Relaxed structures from a DFT study of Cu on Al's site at the Al core of the 90° Shockley partial in AlAs (F-43m)

They can include metastable forms and reference structures, such as a clean host or a free molecule. Learned potentials proposed many of the starting structures, and made any amorphous part.

The defect in the dipole's cell (Al287As288Cu, charge +1, net moment 1 μB), relaxed in r2SCAN:
576
Lattice="19.6482 -19.728 0.0167 22.0094 19.728 -0.0284 0 0 16.0645" pbc="T T T"
As 10.991 -10.281 0.019
As 17.981 -10.27 0.006
Al 20.305 -9.453 0.004
As 20.335 -6.989 0.01
As 27.227 -6.995 0.009
Al 22.656 -6.166 0.007
Al 29.535 -6.206 0.03
Al 8.628 -6.131 0.007
As 8.562 -3.666 0.006
As 22.778 -3.7 0.007
As 29.6 -3.739 0.024
Al 18.176 -2.869 0
Al 25.101 -2.865 -0.002
As 35.489 2.832 0.003
As 21.17 2.872 0.001
As 14.35 3.048 0.003
Al 23.506 3.711 -0.002
Al 16.664 3.759 0.022
As 30.651 6.107 0.038
As 16.745 6.202 0.021
As 23.627 6.17 0.003
Al 12.167 7.032 0.005
Al 19.046 7.005 0.012
Al 25.96 6.985 0.006
Al 32.992 6.959 0.001
As 12.16 9.463 0.008
As 19.07 9.458 0.012
As 26.001 9.451 -0.001
Al 14.466 10.242 0.04
Al 21.371 10.288 0
Al 28.33 10.274 0.008
As 21.336 12.75 -0.008
As 28.314 12.745 -0.01
Al 16.728 13.496 0
Al 23.645 13.574 -0.015
Al 30.633 3.627 0.099
As 14.435 12.685 0.082
Al 31.92 -3.012 0.234
Al 13.971 0.656 0.215
As 32.478 -0.605 0.744
Al 11.509 0.632 1.635
As 34.785 -0.611 1.744
As 12.263 -3.622 1.892
As 28.833 -0.47 1.948
Al 24.334 0.427 1.939
Al 39.363 0.436 1.941
Al 6.518 3.76 1.946
As 22.05 19.313 1.928
As 17.007 -16.841 1.998
Al 19.325 -16.016 1.995
As 19.192 -13.558 2.005
As 26.081 -13.523 1.983
Al 14.487 -12.764 2.013
Al 21.505 -12.741 2
As 14.477 -10.28 2.008
As 21.458 -10.28 2.008
As 28.339 -10.257 2.007
Al 23.766 -9.458 2.005
Al 30.651 -9.499 2.025
Al 9.828 -9.419 2.03
Al 16.813 -9.446 2.014
As 30.642 -7.069 2.026
As 16.844 -6.971 2.019
As 23.786 -6.997 2.013
As 9.842 -6.927 2.016
Al 19.185 -6.159 2.017
Al 26.091 -6.181 2.012
Al 12.193 -6.1 1.964
As 5.059 -3.67 2.016
As 19.304 -3.692 2.021
As 26.183 -3.718 2.009
Al 35.153 -3.042 2.017
Al 21.649 -2.864 2.01
Al 28.491 -2.929 2.022
Al 7.387 -2.796 2.033
Al 14.674 -2.841 2
As 21.971 -0.41 1.988
Al 4.721 0.424 1.998
Al 17.474 0.423 2.029
As 4.262 2.864 1.979
As 17.748 2.875 2.023
As 24.676 2.874 1.996
As 10.971 2.987 1.971
Al 34.208 3.581 2.016
Al 20.058 3.708 2.017
Al 27.048 3.676 2.004
Al 13.245 3.825 2.024
As 27.135 6.145 2.009
As 34.156 6.075 1.999
As 20.174 6.166 2.018
As 13.298 6.255 2.025
Al 8.719 7.035 1.969
Al 15.609 7.005 2.031
Al 22.484 7.001 2.013
Al 29.483 6.952 2.048
As 15.617 9.446 2.042
As 29.513 9.437 2.017
As 22.524 9.463 2.009
Al 17.914 10.263 2.021
Al 24.843 10.289 2.006
As 17.876 12.717 2.018
As 24.821 12.756 1.996
Al 20.168 13.555 2
Al 27.144 13.591 1.998
As 20.055 16.015 1.98
Al 22.346 16.855 1.97
Al 32.935 -6.294 2.131
As 15.161 -0.412 2.072
As 7.12 -0.336 2.072
As 31.767 2.78 2.154
As 32.891 -3.858 2.272
Al 31.07 0.413 2.477
As 11.839 -0.441 3.803
As 38.148 -0.417 3.896
Al 27.674 0.415 3.903
Al 35.761 0.42 3.877
As 20.465 -16.854 4.007
Al 22.765 -16.026 4.005
As 15.691 -13.565 4.016
As 22.643 -13.571 4.012
Al 18.02 -12.738 4.014
Al 24.937 -12.743 4.008
As 10.994 -10.291 4.029
As 17.982 -10.272 4.02
As 24.888 -10.292 4.017
Al 20.307 -9.456 4.019
Al 27.185 -9.481 4.016
Al 13.32 -9.42 4.016
As 20.333 -6.991 4.024
As 27.18 -7.043 4.023
As 13.339 -6.932 4.004
Al 29.494 -6.327 4.031
Al 22.653 -6.168 4.021
Al 15.691 -6.126 4.032
Al 8.685 -6.035 4.026
As 29.484 -3.91 4.014
As 36.292 -3.764 4.045
As 15.787 -3.652 4.05
As 22.765 -3.704 4.02
As 8.713 -3.516 4.024
Al 3.807 -2.876 4.005
Al 18.168 -2.856 4.035
Al 25.085 -2.878 4.013
Al 11.186 -2.817 3.95
As 3.482 -0.421 3.951
As 25.362 -0.42 3.987
Al 1.156 0.422 3.961
Al 20.867 0.421 4.031
As 28.201 2.836 4.035
As 14.333 2.882 4.002
As 21.19 2.872 4.022
As 35.472 2.86 4.002
As 7.568 3.02 3.988
Al 16.63 3.703 4.032
Al 23.522 3.707 4.01
Al 37.819 3.701 3.975
Al 9.853 3.824 3.995
As 16.724 6.159 4.034
As 23.642 6.171 4.015
As 9.859 6.26 3.975
Al 32.993 6.948 4.014
Al 12.157 7.038 4.027
Al 19.028 6.98 4.025
Al 25.973 6.994 4.015
As 19.057 9.436 4.024
As 12.152 9.472 4.028
As 26.021 9.467 4.011
Al 21.359 10.272 4.017
Al 28.353 10.306 4.017
As 21.322 12.732 4.007
As 28.362 12.793 4.001
Al 16.727 13.507 4.034
Al 23.629 13.558 3.999
As 23.511 16.017 3.981
Al 18.893 16.855 3.978
As 18.509 -0.407 4.083
Al 14.099 0.422 4.11
Al 30.618 3.621 4.15
As 30.646 6.101 4.079
Al 14.467 10.222 4.056
As 14.452 12.657 4.096
Al 8.061 0.622 4.203
Al 31.695 -3.036 4.274
As 31.174 -0.619 4.808
Al 10.347 0.631 5.381
As 28.858 -0.616 5.783
As 34.819 -0.476 5.917
Al 39.327 0.422 5.921
As 10.986 2.949 5.949
As 22.035 19.317 5.945
As 16.981 -16.852 6.016
Al 19.305 -16.026 6.02
As 19.18 -13.566 6.027
As 26.07 -13.525 6.035
Al 14.524 -12.727 6.029
Al 21.495 -12.749 6.027
As 14.495 -10.255 6.024
As 21.448 -10.288 6.03
As 28.337 -10.256 6.025
Al 23.757 -9.469 6.03
Al 9.829 -9.427 6.035
Al 16.827 -9.435 6.03
As 16.856 -6.966 6.036
As 23.77 -7.011 6.033
As 9.841 -6.936 6.028
Al 19.193 -6.157 6.035
Al 26.077 -6.211 6.034
Al 12.186 -6.087 6.029
As 26.144 -3.758 6.03
As 5.008 -3.716 6.008
As 19.311 -3.693 6.042
As 12.244 -3.6 6.04
Al 28.454 -3.036 6.011
Al 21.653 -2.867 6.035
Al 35.132 -2.94 6.035
Al 7.318 -2.829 6.003
As 6.748 -0.428 6.003
Al 4.482 0.407 6.014
Al 24.303 0.437 6.017
As 4.225 2.868 6.008
As 17.737 2.865 6.042
As 24.657 2.882 6.028
Al 13.266 3.75 6.01
Al 20.052 3.695 6.03
Al 27.016 3.697 6.022
Al 34.288 3.692 6.046
Al 6.489 3.756 6.019
As 13.293 6.197 6.016
As 20.168 6.156 6.031
As 27.124 6.159 6.03
As 34.206 6.154 6.02
Al 8.712 7.031 5.989
Al 15.596 6.986 6.043
Al 22.48 6.987 6.023
As 22.516 9.448 6.022
As 29.508 9.448 6.031
Al 17.911 10.245 6.032
Al 24.834 10.269 6.017
As 17.88 12.695 6.029
As 24.8 12.731 6.006
Al 20.164 13.556 6.012
Al 27.12 13.556 6.001
As 20.046 16.019 5.99
Al 22.336 16.856 5.985
Al 30.646 -9.484 6.05
As 30.64 -7.048 6.058
Al 32.943 -6.288 6.115
Al 14.646 -2.8 6.082
As 21.965 -0.413 6.051
Al 17.348 0.421 6.106
Al 29.47 6.971 6.063
As 15.611 9.431 6.06
As 32.911 -3.848 6.198
As 14.971 -0.352 6.243
As 31.95 2.835 6.171
Al 32.6 0.457 6.483
As 10.186 -0.432 7.617
Al 10.825 -2.802 7.936
Al 27.916 0.419 7.919
Al 35.979 0.397 7.88
Al 9.877 3.796 7.943
As 20.462 -16.857 8.034
Al 22.764 -16.029 8.04
As 15.692 -13.561 8.039
As 22.65 -13.568 8.038
Al 18.02 -12.736 8.039
Al 24.944 -12.724 8.046
As 10.992 -10.284 8.047
As 17.981 -10.27 8.04
As 24.906 -10.269 8.042
Al 20.305 -9.453 8.04
Al 27.209 -9.45 8.037
Al 13.322 -9.431 8.037
As 13.354 -6.951 8.027
As 20.335 -6.988 8.045
As 27.226 -6.996 8.042
Al 8.607 -6.158 8.034
Al 22.655 -6.165 8.043
As 36.285 -3.788 8.024
As 8.516 -3.702 8.016
As 22.776 -3.698 8.042
Al 3.811 -2.879 8.02
Al 25.099 -2.865 8.033
As 25.525 -0.417 7.961
As 38.29 -0.43 7.966
Al 1.124 0.414 8.025
Al 7.912 0.377 7.97
As 35.489 2.83 8.037
As 7.646 2.854 7.976
As 21.169 2.868 8.047
As 28.233 2.856 8.008
As 14.393 3.006 8.035
Al 23.504 3.707 8.037
Al 37.819 3.705 8.012
Al 16.674 3.76 8.048
As 9.854 6.233 7.984
As 16.748 6.201 8.05
As 23.624 6.164 8.037
Al 12.157 7.012 8.014
Al 19.046 7.003 8.041
Al 25.956 6.977 8.039
Al 32.993 6.957 8.03
As 12.154 9.446 8.026
As 25.994 9.44 8.031
As 19.065 9.455 8.043
Al 21.366 10.281 8.03
Al 28.323 10.259 8.039
As 21.323 12.74 8.022
As 28.296 12.724 8.016
Al 16.725 13.491 8.032
Al 23.63 13.56 8.013
As 23.511 16.02 7.995
Al 18.895 16.833 8.005
Al 29.534 -6.206 8.06
Al 15.7 -6.136 8.052
As 15.808 -3.668 8.072
As 29.601 -3.738 8.054
Al 18.173 -2.865 8.059
As 3.462 -0.427 8.067
As 18.472 -0.415 8.107
Al 20.821 0.42 8.055
Al 30.633 3.626 8.13
As 30.651 6.106 8.068
Al 14.459 10.233 8.067
As 14.432 12.679 8.111
Al 31.921 -3.012 8.265
Al 13.896 0.619 8.314
As 32.483 -0.605 8.774
Al 11.531 0.646 9.332
As 34.788 -0.612 9.777
As 12.198 -3.548 9.935
As 10.989 2.99 9.932
As 17.002 -16.844 10.04
Al 19.318 -16.017 10.044
As 19.189 -13.56 10.044
As 26.1 -13.575 10.036
Al 14.485 -12.768 10.048
Al 21.502 -12.742 10.045
As 14.477 -10.285 10.046
As 21.458 -10.282 10.045
As 28.341 -10.273 10.038
Al 23.766 -9.457 10.049
Al 30.651 -9.506 10.047
As 23.787 -6.998 10.048
As 9.836 -6.94 10.039
Al 26.094 -6.183 10.047
Al 12.171 -6.052 10.001
As 5.012 -3.703 10.034
As 26.187 -3.72 10.04
Al 35.154 -3.044 10.05
Al 7.335 -2.864 10.041
Al 21.65 -2.867 10.049
As 28.837 -0.472 9.977
As 21.979 -0.414 10.038
Al 24.338 0.425 9.978
Al 39.352 0.432 9.996
As 4.286 2.861 10.023
As 24.675 2.872 10.034
Al 34.207 3.58 10.049
Al 6.576 3.694 10.004
Al 27.047 3.674 10.039
Al 13.24 3.857 9.994
As 27.133 6.141 10.043
As 34.154 6.074 10.031
As 13.298 6.28 10.04
Al 8.728 7.014 10.004
Al 22.474 6.991 10.045
As 29.51 9.43 10.049
As 22.514 9.453 10.04
Al 24.831 10.274 10.037
As 24.801 12.738 10.025
Al 20.166 13.553 10.033
Al 27.122 13.562 10.022
As 20.051 16.013 10.016
Al 22.341 16.85 10.008
As 22.032 19.308 10.012
Al 16.813 -9.45 10.05
Al 9.828 -9.428 10.056
As 30.641 -7.074 10.052
As 16.848 -6.978 10.061
Al 19.187 -6.163 10.055
As 19.309 -3.699 10.067
Al 28.494 -2.931 10.053
Al 14.628 -2.798 10.061
As 7.035 -0.409 10.102
Al 4.658 0.413 10.055
Al 17.359 0.416 10.142
As 17.724 2.864 10.065
Al 20.038 3.697 10.057
As 20.163 6.157 10.05
Al 29.482 6.946 10.08
Al 15.61 7.014 10.053
As 15.618 9.453 10.07
Al 17.915 10.266 10.052
As 17.875 12.718 10.05
Al 32.934 -6.297 10.161
As 31.766 2.78 10.186
As 32.891 -3.86 10.303
As 15.005 -0.368 10.268
Al 31.073 0.412 10.507
As 10.935 -0.314 11.632
As 38.137 -0.419 11.944
Al 27.684 0.414 11.934
Al 35.754 0.419 11.914
As 20.488 -16.853 12.046
Al 22.794 -16.033 12.046
As 22.655 -13.577 12.049
Al 24.956 -12.761 12.045
Al 18.016 -12.742 12.05
Al 27.193 -9.492 12.049
Al 13.312 -9.411 12.043
As 13.328 -6.918 12.024
Al 8.65 -6.107 12.049
As 29.486 -3.914 12.045
As 8.62 -3.624 12.034
Al 3.819 -2.884 12.045
Al 25.092 -2.88 12.045
Al 10.988 -2.772 11.952
As 3.525 -0.427 12.048
As 25.377 -0.423 12.017
Al 1.184 0.423 12.027
Al 8.354 0.484 12.006
As 7.737 2.884 12.008
As 35.467 2.859 12.037
As 14.266 2.958 12.027
Al 23.514 3.702 12.045
Al 37.814 3.699 12.012
Al 9.978 3.803 12.01
As 9.882 6.243 12.006
As 23.632 6.165 12.048
Al 32.992 6.948 12.046
Al 25.964 6.984 12.048
Al 12.166 7.057 12.049
As 26.007 9.453 12.043
Al 21.359 10.272 12.049
Al 28.337 10.282 12.049
As 21.324 12.733 12.041
As 28.329 12.759 12.03
Al 23.631 13.558 12.033
As 23.519 16.018 12.017
Al 18.894 16.856 12.014
As 15.688 -13.568 12.05
As 10.99 -10.291 12.062
As 17.983 -10.278 12.053
As 24.897 -10.306 12.051
Al 20.306 -9.46 12.053
As 27.184 -7.052 12.054
As 20.339 -6.997 12.056
Al 29.497 -6.333 12.062
Al 22.656 -6.169 12.054
Al 15.685 -6.126 12.064
As 36.293 -3.762 12.08
As 15.769 -3.655 12.08
As 22.774 -3.708 12.052
Al 18.153 -2.861 12.07
As 18.497 -0.413 12.127
Al 20.859 0.419 12.07
As 28.204 2.835 12.068
As 21.178 2.868 12.058
Al 16.594 3.709 12.053
As 30.646 6.101 12.113
As 16.713 6.166 12.063
Al 19.021 6.98 12.055
As 19.056 9.437 12.056
As 12.154 9.487 12.055
Al 14.472 10.229 12.086
As 14.453 12.662 12.128
Al 16.729 13.51 12.067
Al 13.646 0.571 12.17
Al 30.619 3.621 12.182
Al 31.697 -3.038 12.305
As 31.176 -0.621 12.838
Cu 11.297 0.662 13.724
As 28.862 -0.618 13.815
As 16.987 -16.85 14.048
Al 19.313 -16.027 14.049
As 26.112 -13.572 14.047
As 14.492 -10.256 14.047
Al 12.166 -6.063 14.035
As 5.04 -3.692 14.05
As 12.178 -3.566 14.012
Al 28.458 -3.038 14.043
Al 7.368 -2.846 14.043
As 34.811 -0.477 13.952
As 7.113 -0.385 13.989
Al 4.719 0.419 14.012
Al 24.319 0.436 14.043
Al 39.331 0.425 13.958
As 4.308 2.863 14.026
As 11.041 2.972 14.013
Al 6.597 3.696 14.025
Al 13.243 3.866 14.039
Al 8.741 7.017 14.022
As 24.812 12.743 14.041
Al 20.173 13.564 14.047
Al 27.135 13.57 14.039
As 20.057 16.026 14.025
Al 22.35 16.86 14.023
As 22.044 19.318 13.988
As 19.182 -13.567 14.058
Al 21.498 -12.75 14.055
Al 14.519 -12.727 14.058
As 21.451 -10.29 14.061
As 28.347 -10.267 14.058
Al 23.758 -9.468 14.054
Al 30.652 -9.484 14.086
Al 9.827 -9.43 14.072
Al 16.826 -9.441 14.059
As 16.859 -6.976 14.058
As 23.773 -7.011 14.062
As 30.641 -7.048 14.093
As 9.833 -6.941 14.061
Al 32.944 -6.287 14.148
Al 19.196 -6.165 14.062
Al 26.08 -6.213 14.063
As 26.148 -3.761 14.062
As 19.319 -3.704 14.062
Al 21.659 -2.871 14.061
Al 35.13 -2.94 14.069
Al 14.581 -2.809 14.082
As 21.99 -0.42 14.067
Al 17.271 0.438 14.089
As 17.701 2.873 14.065
As 24.66 2.882 14.058
Al 20.032 3.696 14.059
Al 27.019 3.697 14.054
Al 34.284 3.693 14.079
As 20.16 6.158 14.063
As 27.124 6.159 14.062
As 34.202 6.155 14.053
As 13.314 6.288 14.058
Al 15.619 7.022 14.076
Al 22.476 6.989 14.056
Al 29.469 6.97 14.097
As 29.505 9.447 14.065
As 15.625 9.46 14.095
As 22.518 9.453 14.056
Al 17.924 10.261 14.066
Al 24.837 10.277 14.052
As 17.89 12.708 14.063
As 32.91 -3.848 14.232
As 14.804 -0.333 14.171
As 31.947 2.834 14.205
Al 32.595 0.456 14.517
As 10.532 -0.384 15.753
Al 35.974 0.399 15.91
As 20.486 -16.855 16.049
Al 22.791 -16.033 16.046
Al 24.953 -12.724 16.039
As 13.351 -6.952 16.028
As 15.807 -3.674 16.05
Al 10.892 -2.799 16.012
As 3.582 -0.403 16.036
As 18.49 -0.417 16.047
As 25.53 -0.418 15.992
As 38.282 -0.43 15.992
Al 1.2 0.421 16.023
Al 8.175 0.438 16.049
Al 20.837 0.423 16.047
Al 27.919 0.419 15.951
As 7.698 2.879 16.045
As 28.234 2.857 16.04
Al 37.819 3.708 16.04
Al 9.935 3.807 15.986
As 9.873 6.243 16.038
As 23.541 16.037 16.032
Al 18.897 16.835 16.036
As 15.691 -13.559 16.068
As 22.661 -13.571 16.056
Al 18.019 -12.735 16.067
As 24.91 -10.269 16.058
Al 13.322 -9.43 16.057
Al 27.212 -9.449 16.063
Al 15.699 -6.142 16.061
As 36.286 -3.785 16.057
Al 3.849 -2.863 16.062
